When Cd4Hg2SSe5 (P3m1) is calculated with r2SCAN, the unit cell dimension a is 4.326 Å, the c-axis lattice parameter is 21.17 Å, the density ρ is 6.183 g/cc, the mean NN distance is 2.635 Å, the minimum first-shell distance around Hg is 2.611 Å and the largest Hg–ligand distance in the first coordination shell is 2.687 Å.
We ran PBEsol on Sn5Ge3 (Cm) (+1% uniaxial strain along [010]) and found that its density of states within about 0.2 eV of the Fermi energy is 0.086 states/eV per atom, its strain energy is 0.586 meV atom⁻¹ and its uniaxial stress (+ tensile, − compressive) is 0.707 GPa.
When YSc2InN4 (P2/m) is calculated with PET-MAD-S 1.6 (machine-learned potential), the volume is 13 Å³/atom.
When PbSnTi2O6 (P4/mmm) is calculated with revPBE, the harmonic average of the effective mass of holes over crystal directions is 0.427 m_0.
When GeSiO4 (F-43m) (at the lattice parameters of SnSiO4) is calculated with SCAN, the electron effective mass is 0.38 m_0.
When W2PtReS8 (P3m1) is calculated with rVV10, the net magnetization is 0.0 μB/atom.
When NbPtS4 (P2/m) (at 1 GPa) is calculated with PBE+D3(BJ), the volume is 18 Å³/atom.
When delta-Pd2Al3 (P-3m1) (ε_biax = +3% in the (11-20) plane) is calculated with WC, the density of states within about 0.2 eV of the Fermi energy is 0.242 states/eV per atom.
We ran PET-OMat-S (machine-learned potential) on WTiC2 (P-6m2) and found that its E_form is -0.4 eV/atom.
When CdZnTe2 (P-4m2) (ε_biax = -2% in the (001) plane) is calculated with bond-order (force field), the strain energy is 3.820 meV atom⁻¹ and the ⟨σ∥⟩ (tension positive) is -1.008 GPa.
We ran r2SCAN on Pb3HfTi2O9 (P4mm) (remark: doubtful: it relaxed to a cell whose proportions differ from the given one's by over 8%) and found that its electron effective mass is 0.90 m_0.
We ran r2SCAN on Li2MnSiO4 (lithium manganese orthosilicate) (Fmm2) and found that its net magnetization is 0.0 μB/atom.
When NaLuO2 (I4_1/amd) (ε_biax = +0.75% in the (001) plane) is calculated with optB88-vdW, the volume is 13 Å³/atom.
We ran PBE on CaSm (R-3m) and found that its volume is 41 Å³/atom.
When SnSi3 (P-4m2) (at the lattice parameters of GeSi3) is calculated with PET-OMat-S (machine-learned potential), the C44 is 50.61 GPa, the Poisson's ratio (Voigt–Reuss–Hill average) is 0.344, the polycrystalline longitudinal sound velocity is 6.453 km s⁻¹, the transverse sound velocity vt of the polycrystalline aggregate is 3.151 km s⁻¹ and the θD from elastic constants is 381.2 K.
When Mo4InSe8 (F-43m) is calculated with PBE, the maximum local spin moment is 0.247 μ_B.